Calculated properties

Task: estimate the DFT (r2SCAN) result for Au-197 Mossbauer data on La2Au3Zn6 (space group P-62m).
Answer: Au quadrupole splitting 3.12 mm/s, EFG Vzz (Au) 29.3 ×10²¹ V/m² and quadrupole asymmetry parameter for gold 0.11

Task: estimate the DFT (r2SCAN) result for Au-197 Mossbauer data on Ba6RhAg2Au (space group P21/c).
Answer: Au quadrupole splitting 0.59 mm/s, EFG Vzz (Au) 4.92 ×10²¹ V/m² and quadrupole asymmetry parameter for gold 0.91